First-principles data

r2SCAN on r2SCAN+rVV10 geometries predicts that the reaction Si-O + NH3 → Si-NH2 + H-O of one molecule with one Si-O bond in vitreous Y₂Si₂O₇ (at the bond with the most stable TS found) (remark: barely checked against measurements; a learned potential made the glass; probably about 0.2 eV too low, to judge by coupled cluster on molecules; the search is unsure in glasses with a metal; the attacked bond doesn't fully break; includes the molecule's move from another atom, where it may react more easily) has a reaction barrier measured from the molecule's most stable state beside the bond of 1.19 eV.

DFT (r2SCAN) predicts that a Zn atom (bonded to 5 O; 3.63 Å from the defect) at an O vacancy holding one H (charge -1; as H on metal; the missing O was bonded to 1 Ga and 3 Zn; nearest metals Zn at 1.9 Å, Zn at 2.0 Å, Ga at 2.1 Å, Zn at 2.7 Å and Ga at 2.8 Å) in amorphous In-Ga-Zn oxide (In:Ga:Zn = 1:3:6) (remark: not checked against measurements; a learned potential made the glass; metals trap two of the electrons, and in HSE06 such forms are almost never as stable as charge +1; without the cell's charged background, about 0.2 eV higher per unit of positive charge; with the core hole its sign may differ) has an initial-state Zn 1s binding energy relative to the average for zinc in the defect-free film of -0.31 eV and an initial-state ΔBE(Zn 1s) vs. the same atom without the defect of -0.16 eV.